| Compound | Symmetry | Case | Method | Remark | Result | lab value |
|---|---|---|---|---|---|---|
| RbNdBeO3 | P63/mmc | compare: mixture | PBE | 4f levels left out | PBE-optimized volume 16.09 Å³/atom; energy of formation calculated with the PBE functional -2.523 eV per atom | - |
| Na4Ba3Bi4 | Immm | - | HSE06 | - | calculated energy gap 0.00 eV | - |
| MgRuGe | P4/nmm | - | PBE | - | mass density 6.23 g/cm3; decomposition energy (negative if stable) -91 meV/atom; crystal binding energy relative to isolated atoms 4.33 eV per atom; density of states at the Fermi energy 0.33 per eV per atom | - |
| SrRuF5 | C2/c | - | r2SCAN | - | mass density 4.04 g/cm3; decomposition energy (negative if stable) 52 meV/atom; crystal binding energy relative to isolated atoms 4.64 eV per atom | - |
| MnFe4F15 | C2/c | - | a test of r2SCAN+U's magnetic order (no splitting calculated) | - | mean AM spin splitting at the HSE06 level 0.000 eV | - |
| Ga3O3(PO4) | R3m | - | r2SCAN | - | ΔE_f -2.21 eV per atom | - |
| AgInTe2 | I-42d | - | r2SCAN with spin-orbit coupling | - | energy separation between the valence-band maximum and the split-off band in r2SCAN 0.645 eV; valence-band-edge spin splitting calculated with r²SCAN 3 meV; Rashba spin-orbit coupling strength at the top of the valence band in r2SCAN 0.24 eV Å; uniaxial share of the spin texture around the valence band maximum, calculated with r2SCAN 50 %; overall weight of one spin axis in the VB-edge spin texture with the r2SCAN meta-GGA 50 % | - |
| Ba3P14 | P-1 | - | HSE06 | - | calculated direct band gap 2.55 eV | - |
| MgO | - | - | r2SCAN | - | magnetic moment per atom 0.00 Bohr magnetons per atom | - |
| GdCuAs2 | P21/m | - | r2SCAN | - | ΔE_f -0.92 eV per atom | - |
| ScHfBe4C4 | P-3m1 | - | r2SCAN+rVV10 | - | ΔE_f -0.47 eV per atom | - |
| RbNaZnS2 | C2/c | - | HSEsol | - | magnetic moment per atom 0.00 Bohr magnetons per atom | - |
| Mg(O2)2 | I41/a | - | r2SCAN | the magnetic order is undecided | maximum local magnetic moment 0.33 μ_B; net magnetization 0.00 T; energy of the lowest non-ferromagnetic order relative to the ferromagnetic state 0.0 meV per magnetic atom | - |
| Fe3ThN4 | I-42m | - | r2SCAN | the magnetic order is undecided | magnetic moment per atom 0.08 Bohr magnetons per atom | - |
| LiWF4 | P2/c | - | r2SCAN+U | - | mean atomic volume 11.7 Å³/atom | - |
| Mg2TeS | Pna21 | - | PBE | - | ΔE_f -1.14 eV per atom | - |
| Mg7Zr3As4Se6 | R3m | - | r2SCAN+rVV10 | - | mean atomic volume 20.4 Å³/atom | - |
| KNaMnI4 | P-4 | - | r2SCAN | - | mass density 3.34 g/cm3; decomposition energy (negative if stable) 24 meV/atom; crystal binding energy relative to isolated atoms 2.70 eV per atom | - |
| Cs2CrI4 | P21/m | - | PBE | - | magnetic moment per atom 0.57 Bohr magnetons per atom | - |
| NiCSe | P213 | no spin | PBE | - | calculated energy gap 0.00 eV | - |
| NaLi2MoF6 | R3 | start: HSE06 | DFT (HSE06) | - | energy gap E_g of the HSE06 starting point for one-shot GW 4.60 eV | - |
| Sr2BN2Br | R-3m | - | HSE06 | - | calculated direct band gap 4.03 eV | - |
| K3W2Cl9 | R3 | - | r2SCAN | - | ΔE_f -1.54 eV per atom | K3W2Cl9 (P63/m): formation enthalpy = -2355 kJ/mol, or -1.743 eV/atom (298 K, combustion and solution calorimetry) |
| Bi2O3 | Cmc21 | - | HSE06 | - | calculated direct band gap 3.38 eV | Bi2O3 (β, tetragonal, P-421c): band gap = 2.58 eV |